| compound | space group | case | method | remark | result |
|---|---|---|---|---|---|
| akimotoite (MgSiO3) | R-3 | Cr substituting for Si, 1 in 8 | r2SCAN | - | cell spin magnetic moment 2 μ_B; maximum local spin moment 1.829 μ_B |
| (10$\bar{1}$0) BaV$_2$CoO$_8$ surface | P$\bar{3}$ | 4.5 Å film | LDA | - | magnetic moment per atom 0.08 μB per atom |
| MgVCo$_2$ | P4/mmm | neutral vanadium vacancy, 32-atom cell | PBEsol | - | density of states within about 0.4 eV of the Fermi energy 0.817 states/eV per atom; degree of spin polarisation around E$_F$ 3.69 %; cell spin magnetic moment 2.811 μ_B; maximum local spin moment 0.229 μ_B |
| (110) Ir$_3$PtAl$_4$ surface | P4/mmm | 6.2 Å film | r2SCAN+SOC | - | electron work function 5.02 eV |
| (010) KCl$_2$ surface | C2/m | 4.3 Å film | HSE12 | - | computed E$_g$ (direct) 4.714 eV |
| (100) RhCo surface | I4$_1$/amd | 5.4 Å film | HSE06 | doubtful: it includes the strain energy of another functional's geometry | γ$_{surf}$ 1.89 J m-2 |
| MgSc$_2$Ru$_4$Al | P4/mmm | tin substitutional on aluminum, 1 in 4 | r2SCAN+SOC | doubtful: it includes the strain energy of another functional's geometry | ΔE$_{sub}$ 0.48 eV |
| (11$\bar{2}$0) Cd$_3$Hg$_2$STe$_4$ surface | R3m | 9.0 Å film | PBEsol | - | CBM depth below vacuum 4.13 eV |
| CaNi$_2$In$_2$ | C2/m | - | PBEsol | - | ΔE$_f$ -0.27 eV/atom |
| AuTlBr4 | C2/m | sheet, 4 layers | SG4 | - | valence band maximum below the vacuum level 6.46 eV |
| UNa2S3 | C2/m, #12 | - | HISS | - | maximum local spin moment 1.943 μ_B |
| HfSn$_4$S$_2$Se$_8$ | P3m1 | phosphorus substitutional on sulfur (site 2 of 2), 12.5% P | rVV10 | - | cell spin magnetic moment 0.959 μ_B; maximum local spin moment 0.254 μ_B |
| BaO$_3$ | Aea2 | - | PBEsol | - | harmonic average of the effective mass of holes over crystal directions 2.300 m₀; isotropic shear modulus μ (Hill approximation) 17.93 GPa; Young's modulus (Voigt–Reuss–Hill average) 48.43 GPa; Voigt-Reuss-Hill Poisson ratio ν$_{VRH}$ 0.350; polycrystalline P-wave velocity 4.066 km/s; transverse acoustic velocity v$_T$ in polycrystalline form 1.951 km/s |
| (100) Na$_5$HCl$_4$ surface | I4/mmm | 5.9 Å film | HISS | - | computed band gap 4.17 eV |
| In$_2$Ga$_4$PAs$_5$ | Cm | tin substitutional on indium (next to 2 As and 2 P), 1 in 6 | r2SCAN+SOC | doubtful: it includes the strain energy of another functional's geometry | ΔE$_{sub}$ 1.43 eV |
| W2Pt4Ni3 | C2/m | - | PET-OMat-S (machine-learned potential) | - | isotropic shear modulus μ (Hill approximation) 99.45 GPa; Young's modulus (Voigt–Reuss–Hill average) 263.9 GPa; Voigt-Reuss-Hill Poisson ratio ν$_{VRH}$ 0.327; polycrystalline P-wave velocity 4.705 km/s; transverse acoustic velocity v$_T$ in polycrystalline form 2.387 km/s; Θ$_D$ (elastic) 330.5 K |
| wolframite InTaO$_4$ | - | molybdenum substitutional on tantalum, 1 in 4 | r2SCAN+D3(BJ) | doubtful: it includes the strain energy of another functional's geometry | ΔE$_{sub}$ 4.18 eV |
| InGeS3 | C2/m | - | HSE06+D3(BJ) | doubtful | harmonic average of the effective mass of holes over crystal directions 0.827 m₀ |
| Ba2Pt6GaAs | R-3m | (11-20) surface, 6.7 Å film | PBEsol | - | γ$_{surf}$ 1.01 J m-2 |
| Pd$_8$Bi$_3$P | Cm | - | PBEsol | - | volume 17.5 Å³/atom |
| (110) TiRuRhAl surface | F$\bar{4}$3m | 10.6 Å film | WC | doubtful: it includes the strain energy of another functional's geometry | γ$_{surf}$ 2.61 J m-2 |
| In3Ga2As3Sb2 | F222 | - | HSE06 | - | computed band gap 0.23 eV |
| Pd$_4$In$_3$Al | P4/mmm | neutral palladium antisite on the indium site (next to 1 Al, 5 In and 8 Pd), 32-atom cell, from the pure elements | r2SCAN+D3(BJ) | doubtful: it includes the strain energy of another functional's geometry | formation energy 0.40 eV |
| Pb$_3$CdTe$_4$ | Cmmm | - | PBEsol | - | volume 31.6 Å³/atom |
| Zr$_3$IrRhAuZn$_3$ | P3 | iron substitutional on iridium, 1 in 6 | N12 | - | density of states within about 0.4 eV of the Fermi energy 0.643 states/eV per atom |
| AuCuGa$_2$O$_4$ | P$\bar{6}$m2 | - | MACE-MPA-0+D3(BJ) (machine-learned potential) | without LO-TO splitting | highest Γ-point phonon frequency 658 cm-1 |
| Co$_2$LiGe | P4/mmm | - | BEEF-vdW | - | density of states within about 0.4 eV of the Fermi energy 0.805 states/eV per atom |
| YSc$_2$GaC | P4/mmm | - | HSE06 | - | computed band gap 0.00 eV |
| Co$_2$Ga$_2$Sn | P$\bar{3}$m1 | neutral gallium vacancy, 30-atom cell, from the pure elements | LDA | doubtful: it includes the strain energy of another functional's geometry | formation energy 2.30 eV |
| Mn$_2$Fe$_7$Co | P1 | - | MEAM (force field) | - | bulk modulus 170 GPa |
| VRuFePt | Pmmm | Au substituting for Pt, 1 in 8 | r2SCAN | doubtful | ΔE$_{sub}$ 0.94 eV |
| PtAgCu$_3$ | I4mm | neutral copper vacancy (next to 9 Cu and 4 Pt), 45-atom cell, from the pure elements | PET-OMAD-S (machine-learned potential) | - | formation energy 1.21 eV |